crystal; space group; system; experiment; method; remark; result
Ca2Nb2O7; Fd-3m; Sb substituting for Nb, 1 in 8; undoped Ca2Nb2O7 (phase not stated): band gap 4.3 eV (powder); DFT (PBEsol); -; "calculated largest gap near E_F 1.821 eV; calculated energy of the lowest unoccupied state relative to the highest occupied state 1.821 eV"
KTe₂Tl; No. 140; -; -; HSE06 hybrid DFT; -; "calculated largest gap near E_F 0.849 eV; calculated energy of the lowest unoccupied state relative to the highest occupied state 0.849 eV"
As₅B₆Sb; No. 6; -; -; HSE06 hybrid DFT; -; "calculated largest gap near E_F 1.506 eV; calculated energy of the lowest unoccupied state relative to the highest occupied state 1.506 eV"
Ge₂N₄Si; No. 160; Ga_Si defect (4-fold site), 1 in 4; -; DFT-LDA; -; "calculated largest gap near E_F 2.159 eV; calculated energy of the lowest unoccupied state relative to the highest occupied state 0.000 eV"
AcCuO₆Te; No. 149; Acᵢ (q = 0) defect, 27-atom cell; -; HISS; -; "calculated largest gap near E_F 4.791 eV; calculated energy of the lowest unoccupied state relative to the highest occupied state 4.791 eV; total magnetization of the cell 3 Bohr magnetons; maximum local spin moment 0.784 Bohr magnetons"
I₆NbV; No. 162; v_I (q = 0) defect, 24-atom cell; -; HSE06+D3(BJ); -; "calculated largest gap near E_F 0.614 eV; calculated energy of the lowest unoccupied state relative to the highest occupied state 0.614 eV; total magnetization of the cell 5 Bohr magnetons; maximum local spin moment 2.647 Bohr magnetons"
K2IrF6; P-3m1; neutral F interstitial, 27-atom cell; -; HSE06 hybrid DFT; doubtful; calculated largest gap near E_F 2.167 eV
hexagonal GaO₃Y; No. 185; Re_Ga defect, 1 in 6; -; r2SCAN meta-GGA; -; "calculated largest gap near E_F 1.094 eV; calculated energy of the lowest unoccupied state relative to the highest occupied state 1.094 eV"
Sr3Al2As4; C2/c; Ga substituting for Al, 1 in 8; -; HSE06 hybrid DFT; -; "calculated largest gap near E_F 1.780 eV; calculated energy of the lowest unoccupied state relative to the highest occupied state 1.780 eV"
Bi₂MgTe₄; -; Pb_Bi defect in a sheet, 1 in 8; -; HSE06 hybrid DFT; -; "calculated largest gap near E_F 1.400 eV; calculated energy of the lowest unoccupied state relative to the highest occupied state 0.000 eV"
Cd7Se6Te; R3m; Ag substituting for Cd (site 5 of 7), 1 in 21; -; r2SCAN meta-GGA; doubtful; calculated largest gap near E_F 0.604 eV
H₆IrLa; No. 166; Ce_La defect, 1 in 4; -; DSH; doubtful; "calculated largest gap near E_F 3.590 eV; total magnetization of the cell 1 Bohr magnetons; maximum local spin moment 0.983 Bohr magnetons"